binary-encounter-Bethe (BEB) theory on Hartree-Fock orbitals with an ωB97M-V threshold gives gaseous InH3(NH3) (name: amminetrihydridoindium) (remark: not checked against measurements) a total electron ionization (EI) cross-section maximum of 8.63 Å² and an electron energy at the peak of the ionisation cross section of 71 eV.
binary-encounter-Bethe (BEB) theory on Hartree-Fock orbitals with an ωB97M-V threshold gives gaseous SnClI3 (name: chlorotriiodotin) (remark: not checked against measurements) a total electron ionization (EI) cross-section maximum of 21.1 Å² and an electron energy at the peak of the ionisation cross section of 57 eV.
binary-encounter-Bethe (BEB) theory on Hartree-Fock orbitals with an ωB97M-V threshold predicts that gaseous BCl(OH)2 (name: chlorodihydroxyborane) (remark: not checked against measurements) has a total electron ionization (EI) cross-section maximum of 7.66 Å² and an electron energy at the peak of the ionisation cross section of 86 eV.
binary-encounter-Bethe (BEB) theory on Hartree-Fock orbitals with an ωB97M-V threshold gives gaseous SbBr2(NH2) (name: amidodibromoantimony) (remark: not checked against measurements) a total electron ionization (EI) cross-section maximum of 14.4 Å² and an electron energy at the peak of the ionisation cross section of 63 eV.